Simulation summary

Within r2SCAN, an In atom (bonded to 6 O; 3.49 Å from the defect) at an O vacancy (charge 0; the missing O was bonded to 2 In and 1 Ga; nearest metals In at 1.9 Å, In at 2.1 Å, Ga at 2.1 Å, In at 3.4 Å and In at 3.5 Å) in amorphous In-Ga oxide (In:Ga = 3:1) (remark: not checked against measurements; a learned potential made the glass; it may ionize in a larger cell; with the core hole its sign may differ) is found to have an In 1s binding energy shift in the initial-state approximation, relative to the In mean in the pristine film of 0.36 eV and an initial-state In 1s core-level shift (CLS) from the same atom's binding energy in the pristine structure of 0.10 eV.